Computed values

monoclinic C15H16Br2Cl2O4V (space group P2/c) was studied in r²SCAN+rVV10, where its mean V Bader volume equals 9.2 Å³, its mean H Bader volume equals 5.8 Å³, its mean C Bader volume equals 8.9 Å³, its mean O Bader volume equals 15.9 Å³, its mean Br Bader volume equals 34.0 Å³ and its mean Cl Bader volume equals 29.5 Å³.

HfZrCu2Ge4 (space group P4mm) was studied in DFT (r2SCAN), where its mean Hf Bader volume equals 14.0 Å³, its mean Zr Bader volume equals 14.2 Å³, its mean Cu Bader volume equals 12.8 Å³ and its mean Ge Bader volume equals 19.2 Å³.

Within r²SCAN+U+rVV10, rhombohedral NiSnF6·6H2O (space group R-3) is found to have a mean Ni Bader volume of 8.8 Å³, a mean Sn Bader volume of 9.3 Å³, a mean O Bader volume of 17.9 Å³, a mean H Bader volume of 1.8 Å³ and a mean F Bader volume of 16.6 Å³.

Within DFT (r2SCAN), trigonal Mg2SeS (space group P3m1) is found to have a mean Mg Bader volume of 6.6 Å³, a mean Se Bader volume of 44.0 Å³ and a mean S Bader volume of 40.6 Å³.

trigonal YbCd(OH)2Br2 (space group P3m1) was studied in r²SCAN+rVV10, where its mean Yb Bader volume equals 15.3 Å³, its mean Cd Bader volume equals 17.3 Å³, its mean O Bader volume equals 15.6 Å³, its mean H Bader volume equals 2.3 Å³ and its mean Br Bader volume equals 32.3 Å³.

Within DFT (r2SCAN), orthorhombic Al2AmCmO6 (space group Imm2) is found to have a mean Al Bader volume of 3.1 Å³, a mean Am Bader volume of 16.0 Å³, a Bader basin volume averaged over Cm sites of 15.7 Å³ and a mean O Bader volume of 11.3 Å³.

Within r²SCAN+rVV10, monoclinic BaZnSn2S6 (space group C2/c) is found to have a mean Ba Bader volume of 27.8 Å³, a mean Zn Bader volume of 13.3 Å³, a mean Sn Bader volume of 16.9 Å³ and a mean S Bader volume of 30.3 Å³.

Within r²SCAN+rVV10, triclinic C10H12BrNO4 (space group P-1) is found to have a mean C Bader volume of 9.3 Å³, a mean H Bader volume of 6.1 Å³, a mean O Bader volume of 14.7 Å³, a mean N Bader volume of 6.8 Å³ and a mean Br Bader volume of 36.1 Å³.

Within r²SCAN+rVV10, RbNbI6 (space group C2/c) is found to have a mean Rb Bader volume of 30.9 Å³, a mean Nb Bader volume of 14.2 Å³ and a mean I Bader volume of 44.8 Å³.

orthorhombic Cs2RbMgCl5 (space group Immm) was studied in r²SCAN+rVV10, where its mean Cs Bader volume equals 37.4 Å³, its mean Rb Bader volume equals 29.7 Å³, its mean Mg Bader volume equals 5.5 Å³ and its mean Cl Bader volume equals 33.3 Å³.

Within DFT (r2SCAN), rhombohedral BaPd12B6 (space group R-3m) is found to have a mean Ba Bader volume of 24.7 Å³, a mean Pd Bader volume of 15.8 Å³ and a mean B Bader volume of 8.2 Å³.

Within DFT (r2SCAN), monoclinic Ca2PtSn2 (space group C2/m) is found to have a mean Ca Bader volume of 14.9 Å³, a mean Pt Bader volume of 31.1 Å³ and a mean Sn Bader volume of 33.4 Å³.

Within DFT (r2SCAN), trigonal Zn7GaAl4 (space group P-3m1) is found to have a mean Zn Bader volume of 15.9 Å³, a mean Ga Bader volume of 16.5 Å³ and a mean Al Bader volume of 13.6 Å³.

Within DFT (r2SCAN), orthorhombic Ca5Rh2Au2 (space group Cmce) is found to have a mean Ca Bader volume of 14.7 Å³, a mean Rh Bader volume of 34.7 Å³ and a mean Au Bader volume of 39.8 Å³.

Within DFT (r2SCAN), tetragonal Gd2Au5Al10Si2 (space group I4/mmm) is found to have a mean Gd Bader volume of 18.5 Å³, a mean Au Bader volume of 36.1 Å³, a mean Al Bader volume of 8.0 Å³ and a mean Si Bader volume of 26.9 Å³.

monoclinic KBaGdMo3O12 (space group C2) was studied in DFT (r2SCAN), where its mean K Bader volume equals 18.5 Å³, its mean Ba Bader volume equals 23.9 Å³, its mean Gd Bader volume equals 14.2 Å³, its mean Mo Bader volume equals 10.1 Å³ and its mean O Bader volume equals 15.5 Å³.

PrCuSe2 (space group P21/c) was studied in DFT (r2SCAN), where its mean Pr Bader volume equals 20.1 Å³, its mean Cu Bader volume equals 14.2 Å³ and its mean Se Bader volume equals 28.6 Å³.

Within DFT (r2SCAN), monoclinic Ba3Ga2Sn4 (space group C2/m) is found to have a mean Ba Bader volume of 30.3 Å³, a mean Ga Bader volume of 28.0 Å³ and a mean Sn Bader volume of 38.0 Å³.

P4S10 (space group P-1) was studied in r²SCAN+rVV10, where its mean P Bader volume equals 10.3 Å³ and its mean S Bader volume equals 30.7 Å³.

Within DFT (r2SCAN), monoclinic Y5Rh2O12 (space group C2/m) is found to have a mean Y Bader volume of 12.5 Å³, a mean Rh Bader volume of 10.3 Å³ and a mean O Bader volume of 13.8 Å³.

Within r²SCAN+rVV10, monoclinic Ba5As2 (space group C2/c) is found to have a mean Ba Bader volume of 40.6 Å³ and a mean As Bader volume of 45.4 Å³.

Within r²SCAN+U, triclinic NaLi2TiCl6 (space group P1) is found to have a mean Na Bader volume of 9.0 Å³, a mean Li Bader volume of 3.8 Å³, a mean Ti Bader volume of 9.6 Å³ and a mean Cl Bader volume of 31.0 Å³.

tetragonal KNi2S2 (space group I4/mmm) was studied in DFT (r2SCAN), where its mean K Bader volume equals 19.4 Å³, its mean Ni Bader volume equals 11.7 Å³ and its mean S Bader volume equals 23.8 Å³.

rhombohedral VMo7 (space group R-3m) was studied in DFT (r2SCAN), where its mean V Bader volume equals 11.0 Å³ and its mean Mo Bader volume equals 15.9 Å³.